DFT results

## bare MgO(100), surface Mg atom (bonded to 5 O, and to Cl of the adsorbate; 0.1 Å above the adsorbate-free surface's top heavy atom) beside intact adsorbed MoO2Cl2, coverage 0.71 per nm²
PBEsol ΔSCF on r²SCAN+rVV10 geometries results
remark: its lab check passed, but had no case like this; its calibration, in a metal, may not carry over; a bond of the surface opens
Mg 2p3/2 core ionization energy (relative to the vacuum level of the surface with no adsorbate, calibrated using one experimental peak): 53.66 eV